Simulation summary

Calculations on Cd₂Ge₂Y in P-3m1 (constrained to the YAl₂Ge₂ lattice) with WC yield a density of states N(E) averaged over approximately EF ± 0.2 eV of 0.325 states/eV per atom.

Calculations on Cr2AlC MAX phase in P63/mmc with PBEsol yield a density of states N(E) averaged over approximately EF ± 0.2 eV of 0.809 states/eV per atom.

Calculations on CaFe₄Ta in F-43m (under biaxial strain of +3% in the (001) plane, other dimensions fixed) with PBEsol yield a density of states N(E) averaged over approximately EF ± 0.2 eV of 0.682 states/eV per atom, a spin polarization near the Fermi level of 8.96 %, a largest atomic spin magnetic moment of 1.870 Bohr magnetons and an avg. in-plane stress (+ = tension) of 8.566 GPa.

With RPBE, we obtain for fcc Cu a density of states N(E) averaged over approximately EF ± 0.2 eV of 0.300 states/eV per atom and a Fermi velocity averaged over the Fermi surface of 11.18 10⁵ m/s.

Calculations on Ta₃Ti in Cmmm with PBEsol yield a density of states N(E) averaged over approximately EF ± 0.2 eV of 1.669 states/eV per atom and a Fermi velocity averaged over the Fermi surface of 3.326 10⁵ m/s.

With PBEsol, we obtain for a nanosheet of HfS₂Se₂Ti (remark: doubtful) a density of states N(E) averaged over approximately EF ± 0.2 eV of 0.125 states/eV per atom.

With BLYP, we obtain for delta′-NNb in P6₃/mmc (P63/mmc starting geometry) a density of states N(E) averaged over approximately EF ± 0.2 eV of 0.220 states/eV per atom, a Fermi velocity averaged over the Fermi surface of 3.970 10⁵ m/s and an energy relative to the rock-salt phase of -159.4 meV per atom.

With PBE, we obtain for MoP₄TaW₂ in Pmm2 a density of states N(E) averaged over approximately EF ± 0.2 eV of 0.402 states/eV per atom.

With PBEsol, we obtain for V2TaTiC4 in C2/m a density of states N(E) averaged over approximately EF ± 0.2 eV of 0.436 states/eV per atom.

With PBEsol, we obtain for Au₃Hf₂In₃ in Amm2 a density of states N(E) averaged over approximately EF ± 0.2 eV of 0.498 states/eV per atom.

With PBEsol, we obtain for C₄Hf₂WZr in C2/m (under biaxial strain of -1.5% in the (100) plane, other dimensions fixed) a density of states N(E) averaged over approximately EF ± 0.2 eV of 0.284 states/eV per atom, an E_strained − E_unstrained of 11.93 meV per atom and an avg. in-plane stress (+ = tension) of -10.95 GPa.

With PBEsol, we obtain for Ba₃Bi₃Ca₂ in P-4m2 a density of states N(E) averaged over approximately EF ± 0.2 eV of 0.658 states/eV per atom.

With PBE, we obtain for BiLiPtRh in F-43m a density of states N(E) averaged over approximately EF ± 0.2 eV of 0.897 states/eV per atom and a Fermi velocity averaged over the Fermi surface of 2.678 10⁵ m/s.

Calculations on NiFe in R-3m with PBE yield a density of states N(E) averaged over approximately EF ± 0.2 eV of 0.910 states/eV per atom, a Fermi velocity averaged over the Fermi surface of 3.445 10⁵ m/s, a spin polarization near the Fermi level of -61.82 % and a largest atomic spin magnetic moment of 2.553 Bohr magnetons. Experiment gives Fe0.5Ni0.5 (alloy, Fm-3m) an ordered moment of 2.54 μB (single crystal, for Fe, 300 K, disordered, neutron scattering).

Calculations on CoCu₆Pt in P-6m2 with PBE yield a density of states N(E) averaged over approximately EF ± 0.2 eV of 0.827 states/eV per atom, a spin polarization near the Fermi level of -60.66 % and a largest atomic spin magnetic moment of 1.580 Bohr magnetons.

Calculations on B2 IrAl in Pm-3m (at 2.5 GPa) with PBE yield a density of states N(E) averaged over approximately EF ± 0.2 eV of 0.277 states/eV per atom and a Fermi velocity averaged over the Fermi surface of 4.436 10⁵ m/s.

With PBE, we obtain for TaVS5 in Pm a density of states N(E) averaged over approximately EF ± 0.2 eV of 0.482 states/eV per atom.

Calculations on As₂NaSn₂ in R-3m (+2.4% uniaxial strain parallel to [1-100]) with PW91 yield a density of states N(E) averaged over approximately EF ± 0.2 eV of 0.282 states/eV per atom, an E_strained − E_unstrained of 1.504 meV per atom and a uniaxial tensile stress (negative in compression) of 0.857 GPa.

With PW91, we obtain for Cu₃In in P-3m1 (at 6 gigapascals) (remark: doubtful) a density of states N(E) averaged over approximately EF ± 0.2 eV of 0.292 states/eV per atom.

Calculations on OTi in P-62m with revPBE (remark: doubtful) yield a density of states N(E) averaged over approximately EF ± 0.2 eV of 0.129 states/eV per atom.

With LDA, we obtain for ReSSe in P6₃mc (at 1 gigapascals) a density of states N(E) averaged over approximately EF ± 0.2 eV of 0.709 states/eV per atom.

Calculations on AlLa₂O₆Ru in P4/mmm (at 3 gigapascals) with RPBE+U yield a density of states N(E) averaged over approximately EF ± 0.2 eV of 0.289 states/eV per atom, a spin polarization near the Fermi level of -24.82 % and a largest atomic spin magnetic moment of 0.503 Bohr magnetons.

With PBE, we obtain for 1T-PtSe₂ in P-3m1 (remark: doubtful) a density of states N(E) averaged over approximately EF ± 0.2 eV of 0.220 states/eV per atom and a Fermi velocity averaged over the Fermi surface of 4.297 10⁵ m/s.

Calculations on Al₅Lu in P6/mmm with PBE yield a density of states N(E) averaged over approximately EF ± 0.2 eV of 0.548 states/eV per atom.

Calculations on Pt2SSe in P-6m2 with PBEsol yield a density of states N(E) averaged over approximately EF ± 0.2 eV of 0.552 states/eV per atom.

With PBEsol, we obtain for CSZr₂ MAX phase ((11-20) biaxial strain, ε = +2.4%) a density of states N(E) averaged over approximately EF ± 0.2 eV of 0.198 states/eV per atom, an E_strained − E_unstrained of 19.27 meV per atom and an avg. in-plane stress (+ = tension) of 8.405 GPa.

Calculations on Cu₃In₂Ni₃ in R3m (at 3 gigapascals) with PBEsol yield a density of states N(E) averaged over approximately EF ± 0.2 eV of 0.521 states/eV per atom.

With r²SCAN, we obtain for In₄NSb₃ in P-43m a density of states N(E) averaged over approximately EF ± 0.2 eV of 0.365 states/eV per atom.

With PBE, we obtain for a nanosheet of NbS₆W₂ (uniaxial Δa/a0 = +2.4% at fixed transverse dimensions, with a the shortest lattice vector) a density of states N(E) averaged over approximately EF ± 0.2 eV of 0.302 states/eV per atom, an E_strained − E_unstrained of 6.873 meV per atom and a 2D uniaxial stress σ (positive in tension) of 2.961 N/m.

With RPBE, we obtain for Pd2FeCo in Pmm2 a density of states N(E) averaged over approximately EF ± 0.2 eV of 0.901 states/eV per atom, a Fermi velocity averaged over the Fermi surface of 3.036 10⁵ m/s, a spin polarization near the Fermi level of -68.03 % and a largest atomic spin magnetic moment of 2.977 Bohr magnetons.

With AM05, we obtain for HfRh₃ in Pm-3m ((001) biaxial strain, ε = -3.6%) a density of states N(E) averaged over approximately EF ± 0.2 eV of 0.856 states/eV per atom, a Fermi velocity averaged over the Fermi surface of 4.548 10⁵ m/s, an E_strained − E_unstrained of 48.16 meV per atom and an avg. in-plane stress (+ = tension) of -15.34 GPa.

With PBEsol, we obtain for As₃Co₂Ni₂P in Pmm2 (at 20 gigapascals) a density of states N(E) averaged over approximately EF ± 0.2 eV of 0.541 states/eV per atom.